Computed values

Gd2CuO4 (space group I4/mmm) by r2SCAN meta-GGA -> bulk elastic modulus 157 GPa